Task: estimate the PBE result for Al3NSb2 [P3m1, trigonal] ((0001) plane strained biaxially by -3.6%).
Answer: strain normal to the (0001) plane 2.525 %

Q: What does PBEsol give for Ca3Ag3SbPAs [P-6, hexagonal] ((0001) plane strained biaxially by -0.5%)?
A: The strain normal to the (0001) plane is 0.396 %.

Task: estimate the rev-vdW-DF2 result for YGe2SbTe5 [P3m1] (+1.5% biaxial strain in the (0001) plane).
Answer: strain normal to the (0001) plane -1.209 %

Q: What does PBE+D3(BJ) give for Ga5Al3Se6S2 [P3m1, trigonal] ((0001) plane strained biaxially by +1%)?
A: The strain normal to the (0001) plane is -0.576 %.

Task: estimate the PBEsol result for SrSn2As2 [R-3m] (-1.6% biaxial strain in the (0001) plane).
Answer: strain normal to the (0001) plane 1.509 %

Task: estimate the PBE+D3(BJ) result for ordered Zr0.5Ti0.5S2 [P-3m1, trigonal] ((0001) plane strained biaxially by -1.2%).
Answer: strain normal to the (0001) plane 0.408 %

Q: What does r²SCAN give for 8H-ZnS [P63mc, hexagonal] ((0001) plane strained biaxially by +1.6%)?
A: The strain normal to the (0001) plane is -0.902 %.

Task: estimate the PBE result for InGaPAs [P3m1, trigonal] ((0001) plane strained biaxially by +1%).
Answer: strain normal to the (0001) plane -0.409 %

Q: What does r2SCAN+D3(BJ) give for In3GaSe2S2 [R3m, rhombohedral] ((0001) plane strained biaxially by +1.6%)?
A: The strain normal to the (0001) plane is -1.095 %.

Task: estimate the r²SCAN result for ordered W0.5Mo0.5N [P63/mmc, hexagonal] ((0001) plane strained biaxially by +3%).
Answer: strain normal to the (0001) plane -1.694 %

Task: estimate the PBEsol result for ordered Sn0.4375Si0.5625 [R3m, rhombohedral] ((0001) plane strained biaxially by -4.5%).
Answer: strain normal to the (0001) plane 3.002 %

Q: What does PBE give for 4H-SiC ((0001) plane strained biaxially by +2.4%)?
A: The strain normal to the (0001) plane is -0.427 %.

Q: What does PBE give for K4ZnP2 [R-3m] (+0.5% biaxial strain in the (0001) plane)?
A: The strain normal to the (0001) plane is -0.173 %.

Q: What does PBEsol give for Zn2Sn3O8 [P63mc, hexagonal] ((0001) plane strained biaxially by -1%)?
A: The strain normal to the (0001) plane is 1.167 %.

Q: What does PBEsol give for Ti5Si3C [P63/mcm, hexagonal] ((0001) plane strained biaxially by +0.5%)?
A: The strain normal to the (0001) plane is -0.265 %.

Task: estimate the PBE result for Ti3Co3GeSi2 [P-62m, hexagonal] ((0001) plane strained biaxially by -1.6%).
Answer: strain normal to the (0001) plane 1.535 %

Task: estimate the LDA result for VW2N3 [R32] (-2.4% biaxial strain in the (0001) plane).
Answer: strain normal to the (0001) plane 1.299 %

Task: estimate the PBEsol result for CuPt-ordered GaP0.5As0.5 ((0001) plane strained biaxially by -1%).
Answer: strain normal to the (0001) plane 0.465 %

Q: What does r²SCAN give for SnSi11 [P3m1, trigonal] ((0001) plane strained biaxially by -1.5%)?
A: The strain normal to the (0001) plane is 0.499 %.

Task: estimate the PBEsol result for 312 MAX phase Ti3C2Ge ((0001) plane strained biaxially by +1.6%).
Answer: strain normal to the (0001) plane -0.914 %

Task: estimate the PBEsol result for Ga2ScInO6 [R3] (-3% biaxial strain in the (0001) plane).
Answer: strain normal to the (0001) plane 2.728 %

Task: estimate the r²SCAN result for ordered CdS0.6Se0.4 [R3m, rhombohedral] ((0001) plane strained biaxially by +2%).
Answer: strain normal to the (0001) plane -1.768 %

Q: What does rev-vdW-DF2 give for GeSi5C5Sn [P3m1, trigonal] ((0001) plane strained biaxially by -1.2%)?
A: The strain normal to the (0001) plane is 0.156 %.

Q: What does PBE+D3(BJ) give for Hf2ZrS6 [R-3, rhombohedral] ((0001) plane strained biaxially by -1%)?
A: The strain normal to the (0001) plane is 0.374 %.